DFT results

With r2SCAN+rVV10, we obtain for a Cl atom (bonded to 2 Zr of the surface) of reacted SiH3Cl (split into SiH3 (on O) and Cl (on Zr)) on clean monoclinic ZrO2(-111) slab (areal coverage of 0.75 per square nanometer) (remark: other products may be lower) a shortest bond length Cl-Zr (to the surface) of 2.59 Å, a longest bond length Cl-Zr (to the surface) of 3.00 Å and a height above the adsorbate-free surface's top heavy atom of 0.9 Å.